| Formula | System | Method | Remark | Forward activation barrier starting from the adsorbed reactant [eV] | Transition-state energy vs. reactants at infinite separation [eV] | Barrier for the reverse step, starting from the adsorbed products [eV] | Effective barrier including desorption, defined as the largest rise from any state to a later state [eV] |
|---|---|---|---|---|---|---|---|
| α-cristobalite SiO2(101) with 4.9 × 10¹⁴ F atoms per cm² | ligand transfer F* + SnCl2 → Cl* + SnFCl, which hands Cl to a top Si atom (originally bonded to 3 O and 1 F), in-plane supercell area: 1.63 nm2 | rev-vdW-DF2//r²SCAN+rVV10 | r2SCAN+rVV10 missed its lab check on barriers; a lower path may exist | 1.20 | 0.77 | 0.48 | 1.20 |